Computed values

## indium(II) sulfide, 2D sheet
PBEsol results
mean nearest-neighbour distance: 2.518 Å
separation of the outermost nuclei along the surface normal: 3.116 Å
a: 3.869 Å
b-axis lattice constant: 10.91 Å
average of the 3 shortest interatomic distances from the S site: 2.535 Å

## HfZrO4 in P-4m2, +2.4% biaxial strain in the (001) plane, other dimensions held
PBE results
mean nearest-neighbour distance: 2.097 Å
minimum first-shell coordination distance d_min of Zr: 2.099 Å
distance from zirconium to the furthest atom in its first coordination sphere: 2.099 Å

## niobium(IV) sulfide, 2D sheet, in-plane uniaxial ε = +1.5%, ⊥ shortest lattice translation
PBE results
mean nearest-neighbour distance: 2.483 Å
separation of the outermost nuclei along the surface normal: 3.112 Å
minimum first-shell coordination distance d_min of S: 2.483 Å
distance from sulfur to the furthest atom in its first coordination sphere: 2.494 Å
in-plane strain perpendicular to the loading direction: -0.561 %

## In5Al2GaSe8 in C2, at the lattice parameters of In5Al2GaTe8
r2SCAN results
mean nearest-neighbour distance: 2.649 Å
mean first-shell distance at the Se site: 2.700 Å

## β-tridymite silicon(IV) oxide, under uniaxial strain of +1.6% in the [0001] direction, other dimensions fixed
PBEsol results
mean nearest-neighbour distance: 1.618 Å
minimum first-shell coordination distance d_min of O: 1.617 Å
distance from oxygen to the furthest atom in its first coordination sphere: 1.625 Å

## cobaltous oxide in I-4m2, shear strain of +2.4% between the [110] and [001] directions
PBE results
mean nearest-neighbour distance: 1.946 Å
minimum first-shell coordination distance d_min of Co: 1.946 Å
distance from cobalt to the furthest atom in its first coordination sphere: 1.954 Å

## ZnSCl in P21/m, at the lattice parameters of HgSCl
PBE+D3(BJ) results
mean nearest-neighbour distance: 2.290 Å
average of the 2 shortest interatomic distances from the Zn site: 2.306 Å

## WMo3O12 in Pm, shear strain of +2.25% between the [100] and [001] directions
rev-vdW-DF2 results
mean nearest-neighbour distance: 1.778 Å
minimum first-shell coordination distance d_min of Mo: 1.680 Å
distance from molybdenum to the furthest atom in its first coordination sphere: 2.133 Å

## V2SeTe3 in P-3m1, on the lattice of W2SeTe3
PBE+D3(BJ) results
mean nearest-neighbour distance: 2.615 Å
average of the 6 shortest interatomic distances from the V site: 2.634 Å

## PbSnS2 in R3m, at the lattice parameters of PbHgS2
LDA results
mean nearest-neighbour distance: 2.642 Å
average of the 4 shortest interatomic distances from the Sn site: 2.626 Å

## SnI2, sheet, on the lattice of GeI2
PBE results
mean nearest-neighbour distance: 3.182 Å
separation of the outermost nuclei along the surface normal: 3.984 Å
average of the 6 shortest interatomic distances from the Sn site: 3.182 Å

## vanadium(IV) sulfide, 2D sheet
PBE results
mean nearest-neighbour distance: 2.370 Å
separation of the outermost nuclei along the surface normal: 2.990 Å
a: 3.185 Å
average of the 6 shortest interatomic distances from the V site: 2.370 Å